cyclo[CCH₂CH₂CHCHCH₂CH₂CH] on the Si termination of IrSi(011) (axis setting b < a < c) was studied in rev-vdW-DF2 (remark: this method missed its lab check), where its formation energy (against CH4(g) and H2(g)) equals 7.12 eV.
An In atom (with a share of the trapped electrons; neighbours O at 2.11, 2.17, 2.28, 2.28 and 2.46 Å; nearest metal Ga at 2.81 Å; 2.15 Å from the defect) at an O vacancy (charge 0; the missing O was bonded to 1 In and 3 Ga; nearest metals Ga at 1.3 Å, In at 2.2 Å, Ga at 2.4 Å, Ga at 3.0 Å and In at 3.5 Å) in In-Ga-O in the amorphous phase (In:Ga at. ratio 1:5) was studied in r²SCAN (remark: a learned potential made the glass), where its gain of s electrons in the atom's sphere (relative to the same atom without the defect) equals 0.08.
Within HSE06 on r2SCAN geometries, an In atom (bonded to 6 O; 3.83 Å from the defect) at interstitial H (charge +1; as a hydroxyl; nearest metals Ga at 2.5 Å, Ga at 2.6 Å, Zn at 2.6 Å, In at 2.7 Å and Ga at 2.9 Å) in InGaZnO₄ in a low-density amorphous state at 5.24 g/cm³ (remark: such values missed their lab check, which had only other elements; a learned potential made the glass) is found to have a quadrupole coupling C_Q of ¹¹⁵In of 259 MHz.
wurtzite-type Al₀.₆₇Sc₀.₃₃N doped with magnesium on 4.17% of the cation sites and oxygen on 4.17% of the anion sites (σ = 0, single SQS configuration, Al₃₀Sc₁₆Mg₂N₄₆O₂) was studied in r2SCAN+rVV10, where its mean Bader charge of Al equals 2.49 e, its mean Bader charge of Sc equals 1.89 e, its mean Bader charge of Mg equals 1.70 e, its mean Bader charge of N equals -2.29 e and its mean Bader charge of O equals -1.59 e.
Within ωB97M-V//ωB97X-D3(BJ), the gas-phase EI fragmentation pathway BBrI₂ + e⁻ → BI₂ + Br⁺ + 2e⁻ (remark: not checked against measurements) is found to have a thermochemical threshold energy at 0 K of 15.90 eV.
2L ZrSe₂ (antiparallel, AbC CbA) (P⊥ = 8 GPa, sites bottom → top, anions uppercase) was studied in HSE06-D3(BJ) on r2SCAN+rVV10 geometries (remark: not checked against measurements; sensitive to the layer spacing, which this method didn't relax), where its energy (enthalpy) relative to AbC AcB stacking equals 413.08 meV per unit cell.
Within r2SCAN+rVV10, one Ne atom on free-standing graphene with a six-atom hole (one ring) (at the penetration transition state) is found to have a harmonic wavenumber of the guest with the sheet held still (highest mode) of 124 cm-1.
Within rev-vdW-DF2//r2SCAN+rVV10, the reaction Hf* + 4 F* + 4 CH4(g) → Hf vacancy + Hf(CH3)4(g) + 4 HF(g) at a top Hf atom (originally bonded to 6 F) on amorphous form of HfF₄ (A = 1.39 nm² per surface cell) (remark: r2SCAN+rVV10 missed its lab check on which materials etch; one site of one small amorphous model) is found to have an overall reaction energy per atom removed of 11.85 eV.
Within r2SCAN+rVV10, GeH₄-adsorbed α-quartz SiO₂ (0001) surface, 9.7 geminal silanol groups/nm² (intact molecule, surface coverage 0.70 nm^-2) is found to have a net Bader charge on the adsorbate of 0.01 e and a vacuum level shift on adsorption of -0.04 eV.
Within detailed balance with unit sticking on optB88-vdW//rev-vdW-DF2, SiI₂ adsorbed on the (10-12) facet of TaSi₂ with Si as the terminating layer (remark: the same calculation in rev-vdW-DF2 missed its lab check on binding energies; some starts fell apart, so it may be short-lived) is found to have a log10 of the desorption rate constant in s⁻¹ (200 °C) of -5.1, a log10 of the desorption rate constant in s⁻¹ (300 °C) of -1.3 and a log10 of the desorption rate constant in s⁻¹ (400 °C) of 1.4.
Within HISS, interstitial O near the interface of amorphous Al2O3 on amorphous InGaZn4O7 (5.4 Å into the amorphous Al2O3 from interface 2, bonded to 1 O at charge +2, bonded to 4 Al at charge -2, Fermi level at the VBM of amorphous InGaZn4O7, against O2 molecules) (remark: one site in one model; not converged with the cell's size; its depth differs with its charge; not checked against measurements) is found to have a formation energy (charge -2) of 5.69 eV.
the Al(111) slab with a single Mg-for-Al substitution at 2.4 Å depth was studied in rev-vdW-DF2, where its height of Mg above the clean surface's top atoms equals -2.33 Å, its displacement of Mg from the lattice site equals 0.06 Å, its distance from Mg to the nearest Al equals 2.87 Å, its Bader charge of Mg equals 1.43 e and its largest displacement of a host atom equals 0.10 Å.